Simulation summary

Y4Rh9Si5 (No. 166), r2SCAN structure by HSE06 + Boltzmann transport with a constant mean free path (remark: the same calculation in r2SCAN missed its lab check; so anisotropic that a polycrystal's value can lie far from the mean) -> apparent carrier conc. n_Hall at 295 K (from magnitude of avg. R_H) 1.02 ×10²² cm⁻³, μ_H(295 K) per nm of mean free path 2.76 cm² V⁻¹ s⁻¹
zinc-blende InP, Ga_{P} center, net spin 2 μB at charge 0 and 1 μB at charge -1 by HISS + one-dimensional multiphonon theory with HSE06 coupling (remark: the spin is unsure; the carrier changes its orbital on the way; from an extrapolated curve; other routes probably dominate; depends on where the coupling is taken; such values missed their lab check badly, and real capture can be far faster) -> direct nonradiative multiphonon electron capture cross section at T = 300 K, initial charge state 0 6e-22 cm²
gas-phase dissociative ionization e⁻ + CuCl(PMe3) → CuCl + PMe3⁺ + 2 e⁻ by r²SCAN-D4//ωB97X-D3(BJ) (remark: not checked against measurements) -> thermochemical threshold E_th(0 K) 10.13 eV
non-crystalline In-Zn oxide of metal composition In:Zn = 1:1, In atom (bonded to 6 O; 2.94 Å from the defect) at interstitial H (charge +1; as a hydroxyl; nearest metals Zn at 2.3 Å, Zn at 2.5 Å, In at 2.6 Å, Zn at 2.9 Å and In at 2.9 Å) by HSE06 on r²SCAN geometries (remark: such values missed their lab check, which had only other elements; a learned potential made the glass) -> C_Q (e²qQ/h) of ¹¹⁵In 273 MHz
CHCO on the (110) surface of molybdenum by rev-vdW-DF2 -> net charge of the adsorbed species by Bader analysis -1.35 e, work function change upon adsorption at one adsorbate per 1.12 nm² 0.08 eV, maximum harmonic vibrational wavenumber of the adsorbate 2955 1/cm
e + SiClBr2 → Cl + SiBr2+ + 2e (dissociative ionization, gas phase) by B2GP-PLYP-D3(BJ)//ωB97X-D3(BJ) (remark: not checked against measurements) -> thermochemical threshold E_th(0 K) 12.00 eV
polar orthorhombic (Pca21) ZrO2 with Ga on 12.5% of the cation sites and compensating vacancies on 3.12% of the O sites, (001) film at 0% biaxial strain, one quasi-random Zr28Ga4O62 cell by GGA-PBEsol (remark: not checked against measurements; the polar phase is strongly distorted) -> direction-averaged optical permittivity 5.31
scission of chemisorbed CH3CH2CH3 into adsorbed CH3CH2CH2 and adsorbed H on CsCl-type RuSi(110) with Ru/Si termination by harmonic transition-state theory on optB88-vdW//rev-vdW-DF2 (remark: the same calculation in rev-vdW-DF2 missed its lab check on barriers) -> log₁₀ of the forward rate constant k_f (s⁻¹) at 200 °C 0.6, log₁₀ of the forward rate constant k_f (s⁻¹) at 300 °C 2.5, log₁₀ of the forward rate constant k_f (s⁻¹) at 400 °C 3.9, log10 of the site-normalized backward rate constant in s⁻¹ at unit coverages, 300 °C 8.1, log10 of the reactive sticking coefficient at 300 °C -9.2
Cu self-adatom on Cu(111) with 25 at.% Ni in the outermost layer by r²SCAN+rVV10 (remark: the added element's arrangement is assumed) -> adatom–Cu bond length (shortest) at the lowest-barrier diffusion transition state 2.29 Å, adatom height at the transition state of the easiest hop, relative to the clean surface's outermost atom 1.78 Å, Bader charge in the transition state (TS) of the easiest hop 0.07 e, abs(m_s) of the adatom from Hirshfeld partitioning, saddle point of the lowest-barrier hop 0.00 Bohr magnetons
otherwise H-passivated Si(001)-2×1 surface with rebonded SB steps, reaction SiHCl3(g) → SiHCl2* + Cl* (dissociative adsorption; SiHCl2 goes to the Ge atom and Cl to the Si atom) at two neighbouring rebonded atoms at a step's foot (bare Si and bare Ge), 4.73 nm² cell by transition-state theory on r²SCAN+rVV10 (remark: this method missed its lab check on barriers) -> log10 r (r in s⁻¹ per free site), from the gas phase at 1 Torr and 400 °C 2.1, log10 r (r in s⁻¹ per free site), from the gas phase at 1 Torr and 600 °C 2.0, log10 r (r in s⁻¹ per free site), from the gas phase at 1 Torr and 800 °C 2.0, log10 r (r in s⁻¹ per free site), from the gas phase at 1 Torr and 1000 °C 2.0, common logarithm of the rate constant in s⁻¹ for the adsorbed reactant to cross the barrier at 400 °C 10.4, common logarithm of the rate constant in s⁻¹ for the adsorbed reactant to cross the barrier at 600 °C 10.8
gaseous YI, name: yttrium monoiodide by PBE0-D3(BJ)//ωB97X-D3(BJ) (remark: not checked against measurements; probably a little low, as the bonds to iodine come out too short) -> VEA 0.81 eV, vertical photodetachment energy of the anion 1.02 eV
a-InGaZnO4 obtained at a quenching rate of 3 K ps⁻¹, O atom (of a hydroxyl; neighbours Zn at 1.94 Å (which has 4 O), In at 2.11 Å (5 O); H at 0.990 Å; 0.99 Å from the defect) at interstitial H (charge +1; as a hydroxyl; nearest metals Zn at 2.5 Å, In at 2.6 Å, Ga at 2.9 Å, Zn at 2.9 Å and Zn at 3.1 Å), 1 eV broadening, energy scale calibrated to ZnO's measured peak by r²SCAN with half a core hole (remark: not checked against measurements; a learned potential made the glass; includes a lasting rearrangement of the glass) -> O K-edge XAS peak cross-section (1st of 4 peaks) 0.60 Mb, O K-edge absorption cross section at the 2nd of 4 peaks 0.76 Mb, σ_abs at the 3rd of 4 O K-edge peaks 0.97 Mb, O K-edge absorption cross section at the 4th of 4 peaks 1.16 Mb